Simulation summary

RPBE//rev-vdW-DF2 run on the reaction H2* + F* → HF* + H* on Mo(321) precovered with 10.8 F per nm², 1.11 nm² cell finished: activation energy relative to the separately adsorbed reactants = 1.11 eV, reverse activation barrier from the separately adsorbed products = 1.01 eV
optB88-vdW//rev-vdW-DF2 run on step in which adsorbed CH3C and adsorbed O react to give adsorbed CH2C and adsorbed OH on Ir(100) (remark: the same calculation in rev-vdW-DF2 missed its lab check) finished: activation energy relative to the separately adsorbed reactants = 0.90 eV
optB88-vdW//rev-vdW-DF2 run on reaction of adsorbed cyclo[CH2CH2CHCHCH2CHCHCH] with adsorbed O to adsorbed cyclo[CCHCH2CH2CHCHCH2CH] and OH on Pt(111) (remark: the same calculation in rev-vdW-DF2 missed its lab check) finished: activation energy relative to the separately adsorbed reactants = 1.63 eV
optB88-vdW//rev-vdW-DF2 run on the reaction cyclo[CH(O)CHCHCH2CHCH]* + O* → cyclo[CH(O)CHCHCHCHCH]* + OH* on Rh(100) (remark: the same calculation in rev-vdW-DF2 missed its lab check) finished: activation energy relative to the separately adsorbed reactants = 1.00 eV
optB88-vdW//rev-vdW-DF2 run on reaction Ru(PhEt)(chd)* + O* → Ru(PhEt)* + cyclo[CH(O)CH2CH2CHCHCH]* on Ru(10-15), PhEt: ethylbenzene, chd: 1,3-cyclohexadiene (remark: the same calculation in rev-vdW-DF2 missed its lab check; a bond is so stretched that an adsorbate may be little more than its pieces; an adsorbate's ring lies on the surface, and has nearly left its metal; the saddle is only one stage's, and another may be higher; the barrier may be too low, as DFT didn't follow the whole path; the barrier may be far too high, as the path may not begin at the reactant's lowest pose; the path may not begin at the reactant's pose; DFT didn't follow the whole path; the saddle is mainly another motion than the bond's breaking) finished: activation energy relative to the separately adsorbed reactants = 2.81 eV
RPBE//rev-vdW-DF2 run on RuCl4* + H* → RuCl3* + HCl* on RuAl(100) (Al termination, precovered with 16.7 H per nm²), in-plane cell area 1.07 nm² (remark: the layer rearranges into a higher form than its reference, and a lower one may exist; it may split as it lands; the barrier may be too high, as the path starts above the reactants' lowest state; only an estimate, as no saddle converged; further bonds break past the saddle) finished: activation energy relative to the separately adsorbed reactants = 4.05 eV
rev-vdW-DF2 run on Al(N(CH3)2)2(ads) + CuCl(ads) → Al(N(CH3)2)2Cl(ads) + Cu(ads) on θ-CuAl2(101) with mixed Al/Cu termination (remark: this method missed its lab check) finished: activation energy relative to the separately adsorbed reactants = 0.16 eV
rev-vdW-DF2 run on the reaction HfCpN* + H* → HfN* + CpH* on Hf/N-terminated HfN(100) (remark: this method missed its lab check; the saddle is only one stage's, and another may be higher; DFT didn't follow the whole path) finished: activation energy relative to the separately adsorbed reactants = 2.10 eV